Calculated properties

compound, case, theory, remark, "lg(k/s⁻¹), adsorbed state → TS, at 800 °C", "lg(k/s⁻¹), adsorbed state → TS, at 1000 °C"
H-terminated Si(001)-(2×1) except at the reaction site, "reaction SiH2Cl2(g) → SiHCl2* + H* (dissociative adsorption) at the two atoms of one dimer (bare Si and bare Si), surface cell area 2.36 nm²", transition-state theory on HSE06-D3(BJ)//r2SCAN+rVV10 with a ωB97M-V cluster correction, r2SCAN+rVV10 missed its lab check on barriers, 11.3, 11.4